Calculated properties

clean monoclinic HfO₂(-111) surface, surface Hf atom (bonded to 6 O, and to F of the adsorbate; 0.8 Å below the adsorbate-free surface's top heavy atom) beside reacted ClF3 (split into ClF (on O) and 2 × F (on Hf)), adsorption density 0.76 nm⁻² / r2SCAN ΔSCF on r2SCAN+rVV10 geometries (remark: its lab check passed, but had no case like this; its calibration, in a metal, may not carry over; other products may be lower; less sure for a transition metal in a compound) / core-level Hf 4f7/2 binding energy (from the vacuum level of the adsorbate-free surface, calibrated to one measured line) 21.51 eV
α-cristobalite SiO₂ (101) with silanol number α_OH = 4.9 nm⁻² (single silanols), Hf atom (in C4H11HfO3; bonded to 3 O, and to 2 O of the surface) of the adsorbed product of the step O-Hf(OEt)3* + H2O → O-Hf(OH)(OEt)2* + EtOH (earlier: Hf(OEt)4 monomer binds at O-H and loses OEt as EtOH), adsorption density 0.61 nm⁻² / r2SCAN ΔSCF on r2SCAN+rVV10 geometries (remark: its lab check passed, but had no case like this; its calibration, in a metal, may not carry over; the product may have lower forms; less sure for a transition metal in a compound) / core-level Hf 4f7/2 binding energy (from the vacuum level of the adsorbate-free surface, calibrated to one measured line) 22.26 eV